With r2SCAN+rVV10 shifted to the HSE06 gap, we obtain for NpLi2NaBr6 [R3, No. 146] an E_onset (direct absorption, α = 1/μm) of 4.90 eV, a calculated energy difference ΔE (absorption onset minus band gap) of 1.07 eV, an E_onset (direct absorption, α = 10/μm) of 5.13 eV, a direct absorption coefficient at 589 nm of 0.00 per μm and an ideal solar cell efficiency for a 0.5 μm thick absorber with direct absorption only of 0.0 %.
Calculations on Al2SrSiO3N2 [P2_12_12_1, No. 19] with r2SCAN shifted to the HSE06 gap yield an E_onset (direct absorption, α = 1/μm) of 6.27 eV, a calculated energy difference ΔE (absorption onset minus band gap) of 0.98 eV, an E_onset (direct absorption, α = 10/μm) of 6.88 eV, a direct absorption coefficient at 589 nm of 0.00 per μm and an ideal solar cell efficiency for a 0.5 μm thick absorber with direct absorption only of 0.0 %.
Calculations on AcCe2Na3S6 [C2/m, No. 12] with r2SCAN+rVV10 shifted to the HSE06 gap yield an E_onset (direct absorption, α = 1/μm) of 3.11 eV, a calculated energy difference ΔE (absorption onset minus band gap) of 0.05 eV, an E_onset (direct absorption, α = 10/μm) of 5.34 eV, a direct absorption coefficient at 589 nm of 0.00 per μm and an ideal solar cell efficiency for a 0.5 μm thick absorber with direct absorption only of 2.8 %.
Calculations on CdBr2 (cadmium bromide) [R-3m, No. 166] with r2SCAN+rVV10 shifted to the HSE06 gap yield an E_onset (direct absorption, α = 1/μm) of 4.25 eV, a calculated energy difference ΔE (absorption onset minus band gap) of 0.19 eV, an E_onset (direct absorption, α = 10/μm) of 4.97 eV, a direct absorption coefficient at 589 nm of 0.00 per μm and an ideal solar cell efficiency for a 0.5 μm thick absorber with direct absorption only of 0.0 %.
Calculations on Rb2SrSe2O8 [R-3m, No. 166] with r2SCAN shifted to the HSE06 gap yield an E_onset (direct absorption, α = 1/μm) of 6.72 eV, a calculated energy difference ΔE (absorption onset minus band gap) of 0.65 eV, an E_onset (direct absorption, α = 10/μm) of 7.14 eV, a direct absorption coefficient at 589 nm of 0.00 per μm and an ideal solar cell efficiency for a 0.5 μm thick absorber with direct absorption only of 0.0 %.
With r2SCAN shifted to the HSE06 gap, we obtain for schiavinatoite (NbBO4) an E_onset (direct absorption, α = 1/μm) of 4.45 eV, a calculated energy difference ΔE (absorption onset minus band gap) of 0.21 eV, an E_onset (direct absorption, α = 10/μm) of 4.75 eV, a direct absorption coefficient at 589 nm of 0.00 per μm and an ideal solar cell efficiency for a 0.5 μm thick absorber with direct absorption only of 0.0 %.
Calculations on Er2P3N7 [P-42_1m, No. 113] with r2SCAN shifted to the HSE06 gap (remark: 4f levels left out) yield an E_onset (direct absorption, α = 1/μm) of 5.35 eV, a calculated energy difference ΔE (absorption onset minus band gap) of 0.75 eV, an E_onset (direct absorption, α = 10/μm) of 5.94 eV, a direct absorption coefficient at 589 nm of 0.00 per μm and an ideal solar cell efficiency for a 0.5 μm thick absorber with direct absorption only of 0.0 %.
Calculations on C13H14O3S [P-1] with r2SCAN+rVV10 shifted to the HSE06 gap yield an E_onset (direct absorption, α = 1/μm) of 4.45 eV, a calculated energy difference ΔE (absorption onset minus band gap) of 0.04 eV, an E_onset (direct absorption, α = 10/μm) of 4.50 eV, a direct absorption coefficient at 589 nm of 0.00 per μm and an ideal solar cell efficiency for a 0.5 μm thick absorber with direct absorption only of 0.0 %.
Calculations on LiCs2Cl3 [Cmcm, No. 63] with r2SCAN+rVV10 shifted to the HSE06 gap yield an E_onset (direct absorption, α = 1/μm) of 6.71 eV, a calculated energy difference ΔE (absorption onset minus band gap) of 0.08 eV, an E_onset (direct absorption, α = 10/μm) of 7.42 eV, a direct absorption coefficient at 589 nm of 0.00 per μm and an ideal solar cell efficiency for a 0.5 μm thick absorber with direct absorption only of 0.0 %.
Calculations on C9H10HoN3O9 [P-1] with r2SCAN+rVV10 shifted to the HSE06 gap (remark: 4f levels left out) yield an E_onset (direct absorption, α = 1/μm) of 4.29 eV, a calculated energy difference ΔE (absorption onset minus band gap) of 0.03 eV, an E_onset (direct absorption, α = 10/μm) of 4.32 eV, a direct absorption coefficient at 589 nm of 0.00 per μm and an ideal solar cell efficiency for a 0.5 μm thick absorber with direct absorption only of 0.0 %.
With r2SCAN shifted to the HSE06 gap + SOC, we obtain for PbICl (lead chloride iodide) [Pnma, No. 62] an E_onset (direct absorption, α = 1/μm) of 2.77 eV, a calculated energy difference ΔE (absorption onset minus band gap) of 0.02 eV, an E_onset (direct absorption, α = 10/μm) of 2.88 eV, a direct absorption coefficient at 589 nm of 0.00 per μm and an ideal solar cell efficiency for a 0.5 μm thick absorber with direct absorption only of 7.5 %.
Calculations on α-silver metavanadate with r2SCAN shifted to the HSE06 gap yield an E_onset (direct absorption, α = 1/μm) of 3.36 eV, a calculated energy difference ΔE (absorption onset minus band gap) of 0.23 eV, an E_onset (direct absorption, α = 10/μm) of 3.42 eV, a direct absorption coefficient at 589 nm of 0.00 per μm and an ideal solar cell efficiency for a 0.5 μm thick absorber with direct absorption only of 1.8 %.
Calculations on TaLa2O4Cl3 [Pmmn, No. 59] with r2SCAN shifted to the HSE06 gap yield an E_onset (direct absorption, α = 1/μm) of 5.63 eV, a calculated energy difference ΔE (absorption onset minus band gap) of 0.32 eV, an E_onset (direct absorption, α = 10/μm) of 6.04 eV, a direct absorption coefficient at 589 nm of 0.00 per μm and an ideal solar cell efficiency for a 0.5 μm thick absorber with direct absorption only of 0.0 %.
Calculations on SnKRb2F8 [P2/m, No. 10] with r2SCAN shifted to the HSE06 gap yield an E_onset (direct absorption, α = 1/μm) of 4.38 eV, a calculated energy difference ΔE (absorption onset minus band gap) of 0.28 eV, an E_onset (direct absorption, α = 10/μm) of 5.34 eV, a direct absorption coefficient at 589 nm of 0.00 per μm and an ideal solar cell efficiency for a 0.5 μm thick absorber with direct absorption only of 0.0 %.
With r2SCAN shifted to the HSE06 gap, we obtain for Mo2YKO8 [Pbcn, No. 60] an E_onset (direct absorption, α = 1/μm) of 5.26 eV, a calculated energy difference ΔE (absorption onset minus band gap) of 0.24 eV, an E_onset (direct absorption, α = 10/μm) of 5.49 eV, a direct absorption coefficient at 589 nm of 0.00 per μm and an ideal solar cell efficiency for a 0.5 μm thick absorber with direct absorption only of 0.0 %.
Calculations on C12H8Cl6O2 [P-1] with r2SCAN+rVV10 shifted to the HSE06 gap yield an E_onset (direct absorption, α = 1/μm) of 4.51 eV, a calculated energy difference ΔE (absorption onset minus band gap) of 0.07 eV, an E_onset (direct absorption, α = 10/μm) of 5.12 eV, a direct absorption coefficient at 589 nm of 0.00 per μm and an ideal solar cell efficiency for a 0.5 μm thick absorber with direct absorption only of 0.0 %.
With r2SCAN+U shifted to the HSE06 gap, we obtain for MnCa2F6 [P4_2/mnm, No. 136] an E_onset (direct absorption, α = 1/μm) of 7.73 eV, a calculated energy difference ΔE (absorption onset minus band gap) of 2.32 eV, an E_onset (direct absorption, α = 10/μm) of 9.07 eV, a direct absorption coefficient at 589 nm of 0.00 per μm and an ideal solar cell efficiency for a 0.5 μm thick absorber with direct absorption only of 0.0 %.
With r2SCAN+U shifted to the HSE06 gap, we obtain for FrV(SO4)2 [P-3] an E_onset (direct absorption, α = 1/μm) of 3.47 eV, a calculated energy difference ΔE (absorption onset minus band gap) of 0.25 eV, an E_onset (direct absorption, α = 10/μm) of 5.02 eV, a direct absorption coefficient at 589 nm of 0.00 per μm and an ideal solar cell efficiency for a 0.5 μm thick absorber with direct absorption only of 0.9 %.
Calculations on Cs2SbF5 [Cmcm, No. 63] with r2SCAN shifted to the HSE06 gap yield an E_onset (direct absorption, α = 1/μm) of 6.23 eV, a calculated energy difference ΔE (absorption onset minus band gap) of 0.07 eV, an E_onset (direct absorption, α = 10/μm) of 6.35 eV, a direct absorption coefficient at 589 nm of 0.00 per μm and an ideal solar cell efficiency for a 0.5 μm thick absorber with direct absorption only of 0.0 %.
Calculations on Na4(SeO4)2·3H2O [Fdd2] with r2SCAN shifted to the HSE06 gap yield an E_onset (direct absorption, α = 1/μm) of 6.49 eV, a calculated energy difference ΔE (absorption onset minus band gap) of 0.55 eV, an E_onset (direct absorption, α = 10/μm) of 7.07 eV, a direct absorption coefficient at 589 nm of 0.00 per μm and an ideal solar cell efficiency for a 0.5 μm thick absorber with direct absorption only of 0.0 %.
With r2SCAN+U shifted to the HSE06 gap, we obtain for Mn3CrP4O16 [Pm, No. 6] an E_onset (direct absorption, α = 1/μm) of 3.02 eV, a calculated energy difference ΔE (absorption onset minus band gap) of 0.22 eV, an E_onset (direct absorption, α = 10/μm) of 4.01 eV, a direct absorption coefficient at 589 nm of 0.00 per μm and an ideal solar cell efficiency for a 0.5 μm thick absorber with direct absorption only of 5.3 %.
With r2SCAN shifted to the HSE06 gap, we obtain for Zn2(SO3)(SO4) [P-1] an E_onset (direct absorption, α = 1/μm) of 5.45 eV, a calculated energy difference ΔE (absorption onset minus band gap) of 0.18 eV, an E_onset (direct absorption, α = 10/μm) of 6.50 eV, a direct absorption coefficient at 589 nm of 0.00 per μm and an ideal solar cell efficiency for a 0.5 μm thick absorber with direct absorption only of 0.0 %.
Calculations on Na3Ba2US6 [C2/m] with r2SCAN+rVV10 shifted to the HSE06 gap yield an E_onset (direct absorption, α = 1/μm) of 3.27 eV, a calculated energy difference ΔE (absorption onset minus band gap) of 0.50 eV, an E_onset (direct absorption, α = 10/μm) of 3.57 eV, a direct absorption coefficient at 589 nm of 0.00 per μm and an ideal solar cell efficiency for a 0.5 μm thick absorber with direct absorption only of 2.9 %.
With r2SCAN+rVV10 shifted to the HSE06 gap, we obtain for C7H10FN3O3S [P-1, No. 2] an E_onset (direct absorption, α = 1/μm) of 4.95 eV, a calculated energy difference ΔE (absorption onset minus band gap) of 0.12 eV, an E_onset (direct absorption, α = 10/μm) of 5.13 eV, a direct absorption coefficient at 589 nm of 0.00 per μm and an ideal solar cell efficiency for a 0.5 μm thick absorber with direct absorption only of 0.0 %.